r²SCAN gives the In_{Nb} defect in zeta-Nb₂O₅ an unpaired-spin count for q = 0 of 0.0, an unpaired-spin count for q = -1 of 1 and an unpaired-spin count for q = -2 of 0.0. B2GP-PLYP-D3(BJ)//ωB97X-D3(BJ) gives the gas-phase dissociation W(OMe)4 → W(OMe)3 + OCH3 (remark: not checked against measurements) a bond dissociation energy at 0 K of 4.24 eV. B2GP-PLYP-D3(BJ)//ωB97X-D3(BJ) gives dissociative electron attachment to gas-phase TiF₄ yielding F⁻ and TiF₃ (remark: not checked against measurements) a thermochemical threshold at 0 K of 2.35 eV. ωB97M-V/SMD//B3LYP-D4 with 12 explicit outer waters plus a DLPNO-CCSD(T) correction found without them predicts that VO₂(H₂O)₄+ + C₆H₆O₂ = VO(C₆H₅O₂)(OH)(H₂O)₂+ + 2 H₂O (in water) (ligand, in any protonation state: catecholate) (remark: not checked against measurements, and ωB97M-V/SMD's mean absolute error on binding constants is 1.8 log units) has a base-10 logarithm of the equilibrium constant at 25 °C of -2.8. r2SCAN+rVV10 predicts that initially unpassivated platinum (111) surface with iodine adsorbed to an areal density of 7.5 atoms/nm² (periodic surface cell, 0.80 nm² in area) (remark: a rebuilt layer, which a real surface needn't reach; r2SCAN+rVV10's magnetism here may be an artefact; this method missed its lab check on level shifts) has an E_vac − EF of 5.10 eV and a Φ(modified) − Φ(unmodified) of -0.70 eV. transition-state theory on HSE06-D3(BJ)//r2SCAN+rVV10 predicts that the reaction O-H* + Hf(OtBu)4 → O-Hf(OtBu)3* + tBuOH (Hf(OtBu)4 = tetrakis(tert-butoxo)hafnium) at a full inhibitor layer of acetic acid (bound by AcOH + OH* → C2H3O2* + H2O; 3.4 per nm²) on a-SiO₂ (4.1 OH/nm²) (1.45 nm² slab cell, gas phase at 10 Pa) (remark: not checked against measurements; an unconfirmed saddle; one patch of a glass that a learned potential made; the separated products may be too high; the slab has a lower form; with estimated vibrations) has a log10 of the site-normalized net reaction rate in s⁻¹ at 150 °C, with competing channels neglected of -3.9, a log10 of the site-normalized net reaction rate in s⁻¹ at 250 °C, with competing channels neglected of -4.2 and a log10 of the site-normalized net reaction rate in s⁻¹ at 350 °C, with competing channels neglected of -4.4. ωB97X-D3(BJ) predicts that gaseous CH2FCHF2 (name: 1,1,2-trifluoroethane) has a ZPE of 1.468 eV, a lowest vibrational frequency in the harmonic approximation of 117 cm-1 and an ω_max (harmonic) of 3156 cm-1. LDA on rescaled PBEsol geometries gives the (3 2 1̄) surface plane of W (Im3̄m) (vicinal to (110), no surface reconstruction) (remark: not checked against measurements) a γ_surf of 3.92 J/m². LDA + Kubo-Greenwood on PBEsol geometries gives randomly located oxygen interstitial defects (O_i) in Ir (Fm3̄m) (concentration of 2.9 per 100 host sites, no thermal vibrations, isotropic average) (remark: not checked against measurements) a ρ_res of 14.2 μΩ-cm and a residual electrical resistivity normalized by defect concentration of 4.9 μΩ cm per % of sites. DD-r2SCAN predicts that Ir on Si's site in beta-Si3N4 (P63/m) (net spin 1 μB at charge -2 and 0 μB at charge -3, in a metastable form at charge -2) (remark: the spin is unsure; a lower electronic state was found; one vibration describes it poorly; such values missed their lab check) has a Huang–Rhys factor in charge state -2, starting from the geometry of charge state -3 of 50, an effective vibrational energy ħΩ of the charge -2 state along the -2/-3 configuration coordinate of 28 meV, a Huang–Rhys factor in charge state -3, starting from the geometry of charge state -2 of 18, an effective vibrational energy ħΩ of the charge -3 state along the -2/-3 configuration coordinate of 48 meV, an emission FWHM at 0 K for electron capture in charge state -2 of 0.41 eV and an emission bandwidth at 0 K for hole capture by a center of charge -3 of 0.50 eV. DFT-LDA predicts that wurtzite Zn₀.₆₇Mg₀.₃₃O with 8.33% Sr on the cation sublattice (σ = 0, single SQS configuration, Zn₂₈Mg₁₆Sr₄O₄₈) (remark: not checked against measurements) has an a-axis lattice parameter of 3.267 Å and a lattice constant c of 5.150 Å. ωB97M-V without VV10//ωB97X-D3(BJ) predicts that gaseous EtCOOH (name: propionic acid) has a dipole moment of 1.64 D and an orientationally averaged static electronic polarizability of 6.81 Å³. HSE06 on r2SCAN geometries predicts that an H atom (of a hydroxyl; nearest O at 0.977 and 2.00 Å; its O has In at 2.24 Å (which has 6 O), In at 2.25 Å (6 O), In at 2.25 Å (5 O)) at interstitial H (charge +1; as a hydroxyl; nearest metals In at 2.8 Å, In at 2.8 Å, Ga at 2.8 Å, In at 2.9 Å and Ga at 2.9 Å) in amorphous InGaZnO₄ with a low mass density of 4.75 g cm⁻³ (remark: such values missed their lab check, which had only other elements; a learned potential made the glass) has an electric quadrupole coupling constant C_Q of the ²H nucleus of 0.262 MHz and an electric-field-gradient (EFG) asymmetry η of 0.03. ωB97M-V without VV10//ωB97X-D3(BJ) gives gaseous BiF (name: bismuth monofluoride) a dipole moment of 3.23 D. PBE0-D3(BJ)//ωB97X-D3(BJ) predicts that the ligand-exchange pathway from Ta(CH₃)₃Cl₂ + BH₃ to TaH(CH₃)₃Cl + BH₂Cl in the gas phase (remark: not checked against measurements) has a ΔrH(298 K) of 78.5 kJ/mol. PBE0-D3(BJ)//ωB97X-D3(BJ) predicts that dissociative electron attachment to gas-phase MoH₂F₂ yielding F⁻ and MoH₂F (remark: not checked against measurements; a ground state's spin is unsure) has a thermochemical threshold at 0 K of 2.03 eV. r2SCAN+rVV10 predicts that HfCp(NMe2)3 adsorbed on bare Mo(110) (molecularly adsorbed at 0.89 per nm²) has a surface preparation energy (distortion to the adsorption geometry) of 0.54 eV, a distortion energy of the adsorbate, E_dist,ads of 2.02 eV, an adsorbate-surface interaction energy relative to the deformed fragments of -5.82 eV and a nonlocal correlation contribution to the adsorption energy (dispersion) of -1.42 eV. B2GP-PLYP-D3(BJ)//ωB97X-D3(BJ) gives the gas-phase dissociation ZnMe(iPr) → Zn(iPr) + CH3 (remark: not checked against measurements) a bond dissociation energy at 0 K of 2.92 eV. r2SCAN+rVV10 on rescaled r2SCAN geometries gives one H atom captured by the N monovacancy in Ti₂N (P4₂/mnm) (H coordinated by 6 Ti) (remark: not checked against measurements) a binding energy of interstitial hydrogen to the vacancy excluding ZPE (positive for attraction) of 0.38 eV and an energy released when the vacancy captures an interstitial H atom (positive if exothermic, with r²SCAN zero-point correction) of 0.41 eV. r²SCAN predicts that an O atom (bonded to 2 In and 1 Ga; 3.39 Å from the defect) at an O vacancy holding one H (charge -1; as H on metal; the missing O was bonded to 3 In and 1 Ga; nearest metals In at 2.1 Å, Ga at 2.2 Å, In at 2.5 Å, In at 2.7 Å and In at 3.7 Å) in amorphous In-Ga mixed oxide with a molar In-to-Ga ratio of 3:1 (remark: such values missed their lab check; a learned potential made the glass; it may ionize in a larger cell; metals trap two of the electrons, and in HSE06 such forms are almost never as stable as charge +1) has an oxygen-17 quadrupolar coupling C_Q of 5.80 MHz and an electric-field-gradient (EFG) asymmetry η of 0.17. ωB97M-V/SMD//B3LYP-D4 predicts that the aqueous cleavage of the Si-N bond of Si(OH)3-NHBH2 (a cluster model of SiBN) by water (3 further explicit waters, in pure water, associative path) (remark: this method missed its lab check) has a reactant complex (RC) electronic energy relative to infinitely separated reactants of -41.2 kJ/mol, an electronic energy of TS1 (Si–O bond formation and 2 H transfers) relative to the separated reactants of 38.2 kJ/mol, an electronic energy ΔE of the addition intermediate referenced to the free reactants of 27.8 kJ/mol, a relative electronic energy of transition state 2 (Si-N scission and H transfer, separated reactants as zero) of 58.5 kJ/mol and an electronic energy of the exit-channel complex relative to the separated-reactant asymptote of -80.3 kJ/mol. GGA-PBEsol gives Zr on B's site in BN (F-43m) (charge +1) (remark: from a small supercell, whose images affect the defect strongly) a diagonal element of the isotropic on-site force-constant matrix of Zr of 40.4 eV/Å². r²SCAN gives Ge-segregated Mo(001)/TiN(001) coincidence interface (one solute per 0.79 nm² of interface, lattice-matched at 8:9 surface cells with a 45° twist, mismatch strain of -0.7% and -0.7% taken up by TiN) (remark: not checked against measurements; an idealized interface, with no sites tried inside the TiN) a solute segregation energy to the lowest-energy site from a substitutional site in bulk Mo (negative if bound) of -1.87 eV. ωB97M-V//PBE0-D3(BJ) predicts that the gas-phase reaction Zr(SiH3)4 → Zr(SiH3)3 + SiH3 (remark: not checked against measurements) has a DH_298 (bond dissociation enthalpy) of 221.5 kJ/mol, a ΔG (298 K, 1 bar) of 178 kJ/mol, a ΔG (500 K, 1 bar) of 146 kJ/mol and a ΔG (700 K, 1 bar) of 115 kJ/mol. HSE predicts that Al on Ga's site next to interstitial O in β-Ga2O3 (C2/m) (charge -1, spin 1/2, on the Ga site with 6 O at a mean 2.00 Å, about C1 symmetry, nucleus: Ga with 5 O at 1.86 to 1.99 Å, 1.99 Å from the atom with the most spin) (remark: this charge is never the stable one; the isotropic part lacks core polarization) has a ⁶⁹Ga principal hyperfine coupling constant (smallest in magnitude) of -79.5 MHz, a gallium-69 hyperfine parameter along the principal axis of second-strongest coupling of -80.8 MHz and a largest-magnitude principal value of the ⁶⁹Ga hyperfine tensor of -84.3 MHz. r2SCAN on HSE06 geometries gives the Mg_{Hf}–V_{O} complex in monoclinic HfO₂ (charge +1, spin 1/2, on the O site with 3 Hf at a mean 2.08 Å, about C1 symmetry, nucleus: Hf with 7 O at 2.04 to 2.26 Å, 4.62 Å from the atom with the most spin) (remark: this charge is never the stable one) a N↑ − N↓ in the atom's Voronoi cell of 0.002 electrons. HSE predicts that an O vacancy near the interface of SiO2 on the polar faces of GaN (2.5 Å into the amorphous SiO2 from interface 1, the Ga face, (0001), of GaN against SiO2, at a site bonded to 2 Si, Fermi level at the VBM of GaN, against O2 molecules) (remark: one site in one model; a lower state of another sort isn't counted; the defect moves or rebonds away from this site; a charge may be bound only by the small cell; not checked against measurements) has a ΔEf, charge state +2 of 1.83 eV. r²SCAN predicts that the As_{Zr} defect in Pb₂ZrTiO₆ (R3m) has a QTAIM charge of the As atom with the defect in the +1 charge state of 2.81 e and a QTAIM charge of the As atom with the defect in the -1 charge state of 1.82 e. RPBE on rescaled r2SCAN geometries gives an isolated 0.85 nm thick (001) slab of TiSi₂ (Fddd) (a < b < c setting, 4 atomic planes, 300 K, I ∥ [100]) (remark: not checked against measurements) a width-normalised ballistic conductance for a chemical potential shift of -0.2 eV of 5.77 G₀/nm, a width-normalised ballistic conductance for a chemical potential shift of -0.1 eV of 6.37 G₀/nm, a width-normalised ballistic conductance for a chemical potential shift of +0.1 eV of 8.82 G₀/nm and a width-normalised ballistic conductance for a chemical potential shift of +0.2 eV of 9.87 G₀/nm. HSE06 (partly with r2SCAN force constants) + T-matrix gives the O_{C} defect in diamond (C) (defect charge of +2) (remark: not checked against measurements; from a small supercell, whose images affect the defect strongly) a resonance frequency for phonon scattering of 9.6 THz. r2SCAN+rVV10 predicts that AlMe2(OiPr) adsorbed on amorphous Al2O3 with 7.2 OH per nm² (coverage 0.90 per nm², intact) (remark: one small patch, and a learned potential made the glass; the surface is metastable, as it has a lower form; a bond of the surface opens) has a min. d(Al–O), adsorbate Al to surface O of 1.90 Å, a min. d(O–Al), adsorbate O to surface Al of 1.88 Å, a largest change in d(Al–O) from the free to the adsorbed molecule of 0.188 Å, a largest change in d(C–O) from the free to the adsorbed molecule of 0.042 Å and a largest change in d(Al–C) from the free to the adsorbed molecule of 0.027 Å. one-shot HSE06 on r2SCAN+rVV10 orbitals and geometries gives a free-standing (100) film of 3 cation layers cut from rutile (P42/mnm) SnO2 (bare) (remark: this method missed its lab check; the k-mesh can miss a band edge) an ionisation potential from the bulk valence band maximum averaged over the two faces of 9.15 eV.